YScNi2Bi2 (P-4m2) / PBEsol / G_VRH 56.81 GPa / Hill-averaged Young's modulus 141.9 GPa / maximum zone-centre vibrational frequency of the computational cell 213.2 1/cm / energy of mixing ΔE_mix (reference states: YNiBi and ScNiBi, both in space group F-43m) 13.68 meV per atom / Voigt-Reuss-Hill Poisson ratio ν_VRH 0.249 / longitudinal wave velocity of the polycrystalline aggregate 4.357 km s⁻¹
anatase-type ZrO2 (I41/amd) / PBEsol / G_VRH 38.66 GPa / Hill-averaged Young's modulus 108.4 GPa / elastic stiffness coefficient c11 332.7 GPa / elastic stiffness coefficient c12 108.3 GPa / elastic stiffness coefficient c13 143.3 GPa [observed: ZrO2 (baddeleyite, P21/c): shear modulus = 97 GPa; ZrO2 (phase not stated): Young's modulus = 210 GPa (approximate)]